{"compound": "B2H5Cl", "space_group": "#11", "method": "r2SCAN+rVV10", "magnetic moment [μB/atom]": 0.00}
{"compound": "NaVN2 (sodium vanadium nitride)", "space_group": "#122", "method": "r2SCAN", "volume [Å³/atom]": 13.4}
{"compound": "Sr2ZnN2 (strontium zinc nitride)", "space_group": "#139", "method": "r2SCAN+rVV10", "shear modulus [GPa]": 39, "Young's modulus [GPa]": 99}
{"compound": "NaLuHg2F6", "space_group": "Cmcm", "method": "HSE06", "calculated band gap [eV]": 2.79}
{"compound": "Li4CrBr6F", "space_group": "#216", "method": "r2SCAN+U", "magnetic moment [μB/atom]": 0.00}
{"compound": "RbAlSb2", "space_group": "P42/ncm", "method": "r2SCAN+rVV10", "magnetic moment [μB/atom]": 0.00}
{"compound": "Cs4Bi5Se10 (cesium bismuth selenide)", "space_group": "#12", "method": "r2SCAN+rVV10", "density [g/cm³]": 5.98, "energy above competing phases [meV/atom]": 44, "cohesive energy [eV/atom]": 3.06, "states at Fermi level [per eV per atom]": 0.76}
{"compound": "BaLaScO4 (barium lanthanum scandium oxide)", "space_group": "#63", "method": "PBE", "volume [Å³/atom]": 15.9}